First-principles data

r2SCAN predicts that an O atom (bonded to 4 In; 2.64 Å from the defect) at interstitial H (charge -1; as H on metal; nearest metals In at 1.8 Å, In at 1.8 Å, In at 3.2 Å, In at 3.3 Å and In at 3.5 Å) in amorphous mixed oxide of indium, gallium and zinc in the atomic proportions 10:1:1 (remark: such values missed their lab check; a learned potential made the glass; usually not the lowest form at this charge; includes a lasting rearrangement of the glass) has a ¹⁷O QCC (C_Q) of 2.11 MHz and a quadrupole asymmetry parameter η of 0.74.
harmonic transition-state theory on RPBE//rev-vdW-DF2 predicts that formation of cyclo[CCH(O)CHCHCHCH]* and H* from cyclo[CCH(O)CHCHCHCH2]* on the Rh(211) facet has a log10 k_fwd (s⁻¹) at 200 °C of 5.9, a log10 k_fwd (s⁻¹) at 300 °C of 7.2, a log10 k_fwd (s⁻¹) at 400 °C of 8.2 and a common logarithm of the rate constant of the back reaction in s⁻¹ per site, at 300 °C and unit coverages of 3.7.
scalar-relativistic CCSD(T) predicts that the isolated neutral Rb–Y diatomic system (lowest electronic state found, relative to the separated-atom limit) (remark: not checked against measurements) has an interaction energy at a separation of 1.6 Å of 25.00 eV, an interaction energy at a separation of 1.8 Å of 13.13 eV, an interaction energy at a separation of 2 Å of 6.912 eV, an interaction energy at a separation of 2.2 Å of 3.694 eV, an interaction energy at a separation of 2.4 Å of 2.040 eV and an interaction energy at a separation of 2.6 Å of 1.150 eV.
scalar-relativistic Hartree-Fock predicts that the isolated neutral Ne–Sb diatomic system (lowest-energy state found, zero impact parameter, as a function of c.m. collision energy) (remark: not checked against measurements) has a distance of closest approach r0 at E = 1000 eV of 0.501 angstrom and a distance of closest approach r0 at E = 3000 eV of 0.3312 angstrom.